First-principles data

extra In atom in densified amorphous SiO2, mean over cells' lowest sites by DD-PBE0 on r2SCAN geometries (remark: not checked against measurements; the glass is a bond-switching model) -> transition level ε(+1/+3) measured from the VBM 3.15 eV, transition level ε(0/+1) measured from the VBM 7.70 eV
hafnium oxide (HfO2) in Pca2_1, Ti_Hf–F_O center, charge 0, spin 1/2, on the O site with 3 Hf at a mean 2.10 Å, about C1 symmetry, nucleus: Hf with 7 O at 2.04 to 2.23 Å, 3.33 Å from the atom with the most spin by HSE06 (remark: hardly checked against measurements for such a metal; the electron may be partly the host's own; the isotropic part lacks core polarization) -> principal component of A(¹⁷⁷Hf) with the smallest absolute value 10.0 MHz, intermediate-magnitude principal value of the ¹⁷⁷Hf hyperfine tensor 10.6 MHz, ¹⁷⁷Hf A-tensor eigenvalue of largest magnitude 10.9 MHz
scission of surface-bound CCC into surface-bound C2 and a carbon adatom on Ni(111) by harmonic transition-state theory on rev-vdW-DF2 (remark: this method missed its lab check on barriers; the surface itself rearranges; a lower minimum than the products' lies just after the saddle) -> log10 k_b (s⁻¹ per site, unit coverages) at 300 °C 3.2
quartz-type GeO2, diffusion of interstitial Br, path: the lowest for long-range travel along one line, charge +1 by r2SCAN (remark: not checked against measurements) -> activation energy for migration under hydrostatic strain, volume change -1.5% 1.010 eV, activation energy for migration under hydrostatic strain, volume change +1.5% 0.951 eV, E_m at -2% biaxial (001) in-plane strain 1.058 eV, E_m at +2% biaxial (001) in-plane strain 0.905 eV, minimum hopping barrier among orientations at ε = -1% under uniaxial stress σ ∥ [100] 0.974 eV, minimum hopping barrier among orientations at ε = +1% under uniaxial stress σ ∥ [100] 0.931 eV
reaction Mo(PhMe)2* + O* → Mo(cyclo[C(CH2)CHCHCHCHCH])(PhMe)* + OH* on Mo(110) precovered with 9.1 O per nm², 1.75 nm² cell by rev-vdW-DF2 (remark: the barrier may be too high, as the path starts above the reactants' lowest state) -> length of the breaking C-H bond in the transition state 1.35 Å, forming H-O bond distance at the TS 1.26 Å, ν_imag of the transition state (magnitude, slab frozen) 1198 cm⁻¹, Q_ads^TS (Bader, net) -1.24 e, ΔE_ZPE‡ for the forward reaction -0.23 eV
bare Si0.5Ge0.5(100) with buckled dimers (p(2×2)), etch step (*Ge)(*GeCl)(*Si)SiCl → (*Ge)(*Si)SiCl2 + *Ge (Cl moving from its neighbour; once the site has reacted with 1 Cl2), 1.22 nm² cell by rev-vdW-DF2//r2SCAN+rVV10 (remark: r2SCAN+rVV10 missed its lab check on barriers; one random arrangement of the alloy) -> forward barrier height ΔE‡ 1.05 eV, E_a,rev 0.13 eV
diffusion of the pair of substitutional Sb and a vacancy on Si sites along the (114)[1-10] symmetric tilt grain boundary in C11b WSi2 by RPBE (remark: not checked against measurements) -> migration barrier along [1-10] 2.81 eV, migration barrier along [22-1] 3.53 eV, migration barrier along the easiest direction, referenced to bulk 1.83 eV, migration barrier in the easiest direction minus the bulk's, plus the segregation energy -0.88 eV
the aqueous cleavage of the Ti-O bond of TiF3-OSi(OH)3 (a cluster model of a silicate of Ti) by F⁻, 3 further explicit waters, etchant at 1 mol/L, a path on which the metal first binds the new group by r2SCAN-D4/SMD//B3LYP-D4 (remark: this method missed its lab check; the change with temperature is unreliable; the metal has fewer neighbors than in many solids, so may react far more easily than its film; the metal may hold too few waters; ωB97M-V's barriers on metals are below measured ones; forms with a further bridge, which can be much lower, were left out) -> log10 of the Eyring rate constant per bond (s⁻¹) at 80 °C and 1 M etchant 7.5